Calculated properties

crystal & space group & system & theory & remark & result \\
\hline
B1 magnesium oxide & - & Al$_{\mathrm{Mg}}$-Sc$_{\mathrm{Mg}}$, charge +1, spin 1/2, about C2v symmetry, nucleus: Al with 6 O at 1.93 to 1.99 Å, part of the defect, 3.02 Å from the atom with the most spin & HSE06 & - & ²⁷Al C$_{Q}$ 2.39 MHz; electric field gradient asymmetry parameter 0.30; Voronoi spin population of the atom 0.010 electrons; PAW-sphere s spin population of the atom 0.007 electrons; atomic d spin population ρ$_{d}$ (PAW sphere) 0.001 electrons \\
regular Si-Si bond with 2 added H atoms near the SiO$_{2}$/Si$_{0.5}$Ge$_{0.5}$(001) interface, Si$_{0.5}$Ge$_{0.5}$ strained to Si & - & distance from interface 1 into the Si$_{0.5}$Ge$_{0.5}$: 1.6 Å & TASK & one site in one model; one charge is only metastable; the passivant doesn't stay bonded at the defect; includes a wider rearrangement of the stack; its depth differs with its charge; the same calculation in HSE06 missed its lab check & Fermi level position above the Si$_{0.5}$Ge$_{0.5}$ VBM where the stable charge state changes between +2 and 0 -1.74 eV \\
dangling bond on a germanium atom with two Ge and one O nearest neighbors, in the vicinity of the Al$_{2}$O$_{3}$/Ge(001) interface & - & 0.3 Å into the Ge from interface 2, the lower (001) face of Ge against Al2O3, total charge 0, reaction: Ge-H + HF → Ge-F + H2 & HISS & one path at one site in one model; the reactants have a lower arrangement; the products have a lower arrangement; not checked against measurements & energy change of the reaction (products minus reactants) 0.80 eV \\
product complex for the gas-phase ligand-exchange reaction Si(CH$_{3}$)$_{2}$(OCH$_{3}$)$_{2}$ + Al(CH$_{3}$)$_{3}$ → Si(CH$_{3}$)$_{3}$(OCH$_{3}$) + Al(CH$_{3}$O)(CH$_{3}$)$_{2}$ & - & S = 0 & ωB97X-D3(BJ) & - & entropy relative to the separated reactants at 298 K and 1 bar -186.2 J/(mol K); bond length d_O–Al of the additional bond between the two reacting species 1.96 Å; Mayer bond order for the additional inter-reactant O-Al bond 0.45; Hirshfeld partial charge summed over the first reactant's atoms 0.07 e \\
wurtzite aluminum nitride & P6$_{3}$mc, #186 & Be$_{\mathrm{Al}}$-Zr$_{\mathrm{Al}}$, charge +1, spin 1/2, about C1 symmetry, nucleus: Be with 3 N at 1.68 to 1.72 Å, part of the defect, 2.61 Å from the atom with the most spin & HSE06 & - & spin-up minus spin-down p occupation in the atom's PAW sphere -0.002 electrons \\
thermal ALD of ZrSi$_{2}$ from the zirconium precursor Zr(N(CH$_{3}$)$_{2}$)4 and the co-reactant SiH$_{4}$ on Si-terminated ZrSi$_{2}$(021) (axes c < a < b) & - & doses: 10 Pa for 2 s then 100 Pa for 10 s, with 5 s purges & a mean-field microkinetic model on optB88-vdW//rev-vdW-DF2 (worse than guessing on published processes) & this model missed its lab check; growth from the precursor alone may be false; the model has no sink for the precursor's carbon, so any that stays limits growth; no growth of ZrSi2, with solid Si3N4 favoured; that may be false, as this functional puts deposition too far uphill; not yet steady & net Si gain per ALD cycle at a substrate temperature of 100 °C 0.00 atoms/nm²; net Zr gain per ALD cycle at a substrate temperature of 100 °C 0.00 atoms/nm² \\
the reaction Ir(MeCp)(cod)* → Ir(cyclo[CH2CH2CHCHCH2CHCHCH])(MeCp)* + H* on Ir(100) & - & cod: 1,5-cyclooctadiene & r²SCAN+rVV10//rev-vdW-DF2 & the same calculation in rev-vdW-DF2 missed its lab check & E$_{a}$ from the adsorbed reactant 0.59 eV; TS energy vs. gas-phase reactant -1.51 eV \\
magnesium- and hafnium-codoped wurtzite AlN, with 16.7% and 16.7% of cation sites occupied, respectively & - & biaxially strained (-1%) (0001) film, single Al$_{32}$Mg$_{8}$Hf$_{8}$N$_{48}$ SQS, coherent polarization reversal through the layered hexagonal phase & r2SCAN & not checked against measurements & barrier height for polarization switching 331.8 meV per formula unit; energy of the polarization-reversed state with respect to the starting state, for a fixed dopant arrangement -5.8 meV per formula unit; P$_{sp}$ (half the switching charge along c) 122.6 μC/cm² \\